Cd3Zn2Se4Te in Imm2, neutral Cd vacancy (next to 2 Se and 2 Te), 30-atom cell, from the pure elements by r2SCAN meta-GGA => E_f 2.4 eV
ordered In0.875Al0.125 in Fm-3m, cubic, neutral Al vacancy, 32-atom cell, Al-rich by r2SCAN meta-GGA (remark: doubtful) => E_f -0.6 eV
Nb-Co compound NbCo in P6_3/mmc, hexagonal, neutral Nb vacancy (6-fold site), 36-atom cell, Nb-rich by r2SCAN+SOC (remark: doubtful: it includes the strain energy of another functional's geometry) => E_f 2.8 eV
barium indium antimonide (BaIn4Sb2) in C2/m, monoclinic, neutral interstitial Sb, 28-atom cell, from the pure elements by GGA-PBEsol => E_f 0.6 eV
copper titanium oxide (Cu2Ti3O8) in C2/m, monoclinic, neutral Ti vacancy (site 2 of 2), 26-atom cell, from the pure elements by MACE-MPA-0 (machine-learned potential) (remark: not the ground state) => E_f 11.8 eV
Mg-Pt-Ga compound MgPt2Ga in I4/mmm, tetragonal, neutral Ga vacancy, 32-atom cell, from the pure elements by PET-OMat-S (machine-learned potential) => E_f 1.1 eV
strontium nickel copper silicide (Sr2NiCu3Si2) in P3m1, trigonal, neutral Si on the Cu site (site 1 of 3), 32-atom cell, from the pure elements by PET-MAD-S 1.6 (machine-learned potential) => E_f 0.0 eV
copper zinc tungsten oxide (CuZn2WO6) in P1, triclinic, neutral O vacancy (site 5 of 6), 30-atom cell, from the pure elements by HSE06 hybrid DFT (remark: doubtful: it includes the strain energy of another functional's geometry) => E_f 3.6 eV
ordered Sn0.0625Ge0.5625Si0.375 in R3m, rhombohedral, neutral Ge vacancy (site 2 of 9), 48-atom cell, from the pure elements by vdW-DF2 (remark: doubtful: it includes the strain energy of another functional's geometry) => E_f 1.4 eV
Pt-Au-In compound Pt6AuIn in P4/mmm, tetragonal, neutral Pt on the In site, 32-atom cell, from the pure elements by r2SCAN meta-GGA => E_f 1.5 eV
TaNb4Cu4Si4 in I4/m, neutral Nb vacancy, 26-atom cell, from the pure elements by GGA-PBEsol => E_f 3.7 eV
NbW3S6Te2 in Cm, neutral S vacancy (site 3 of 6), 24-atom cell, from the pure elements by MS0 (remark: doubtful: it includes the strain energy of another functional's geometry) => E_f 2.6 eV